Ge5Si2C [#35] was studied in rSCAN, where its E_f equals 0.3 eV per atom.